DFT results

Task: estimate the r2SCAN meta-GGA result for Ti$_{5}$MnRu$_{4}$ (No. 123).
Answer: Ti 3d projected DOS at the Fermi level (states/eV per Ti atom) 0.25, Mn 3d projected DOS at the Fermi level (states/eV per Mn atom) 0.82 and Ru 4d projected DOS at the Fermi level (states/eV per Ru atom) 0.14

Q: What does r²SCAN+rVV10 give for Mg7Bi3N2 (Cmmm)?
A: The Bi 6s projected DOS at the Fermi level (states/eV per Bi atom) is 0.018, the Bi 6p projected DOS at the Fermi level (states/eV per Bi atom) is 0.95 and the N 2p projected DOS at the Fermi level (states/eV per N atom) is 0.17.

Q: What does r2SCAN meta-GGA give for Y$_{2}$Ga$_{2}$Sn (No. 65)?
A: The Y 4d projected DOS at the Fermi level (states/eV per Y atom) is 0.64, the Ga 4s projected DOS at the Fermi level (states/eV per Ga atom) is 0.055, the Ga 4p projected DOS at the Fermi level (states/eV per Ga atom) is 0.19, the Sn 5s projected DOS at the Fermi level (states/eV per Sn atom) is 0.13 and the Sn 5p projected DOS at the Fermi level (states/eV per Sn atom) is 0.34.

Q: What does r²SCAN+rVV10 give for La$_{6}$IrPt$_{2}$Br$_{3}$ (No. 12)?
A: The La 5d projected DOS at the Fermi level (states/eV per La atom) is 0.96, the La 4f projected DOS at the Fermi level (states/eV per La atom) is 0.12, the Ir 5d projected DOS at the Fermi level (states/eV per Ir atom) is 0.050, the Pt 5d projected DOS at the Fermi level (states/eV per Pt atom) is 0.044 and the Br 4p projected DOS at the Fermi level (states/eV per Br atom) is 0.044.

Task: estimate the r2SCAN meta-GGA result for Ti$_{2}$FeCoIr$_{2}$Ga$_{2}$ (No. 115).
Answer: Ti 3d projected DOS at the Fermi level (states/eV per Ti atom) 0.21, Fe 3d projected DOS at the Fermi level (states/eV per Fe atom) 0.21, Co 3d projected DOS at the Fermi level (states/eV per Co atom) 0.22, Ir 5d projected DOS at the Fermi level (states/eV per Ir atom) 0.12, Ga 4s projected DOS at the Fermi level (states/eV per Ga atom) 0.009 and Ga 4p projected DOS at the Fermi level (states/eV per Ga atom) 0.095

Task: estimate the r2SCAN meta-GGA result for NiPd$_{2}$Pt$_{9}$ (No. 123).
Answer: Ni 3d projected DOS at the Fermi level (states/eV per Ni atom) 1.52, Pd 4d projected DOS at the Fermi level (states/eV per Pd atom) 1.27 and Pt 5d projected DOS at the Fermi level (states/eV per Pt atom) 1.27

Q: What does r2SCAN meta-GGA give for Ni$_{4}$BP (No. 15)?
A: The Ni 3d projected DOS at the Fermi level (states/eV per Ni atom) is 0.54, the B 2p projected DOS at the Fermi level (states/eV per B atom) is 0.24 and the P 3p projected DOS at the Fermi level (states/eV per P atom) is 0.29.

Q: What does r²SCAN+U give for Sr2FeHfO6 (C2/m)?
A: The Sr 4d projected DOS at the Fermi level (states/eV per Sr atom) is 0.001, the Fe 3d projected DOS at the Fermi level (states/eV per Fe atom) is 0.079, the Hf 5d projected DOS at the Fermi level (states/eV per Hf atom) is 0.011 and the O 2p projected DOS at the Fermi level (states/eV per O atom) is 0.041.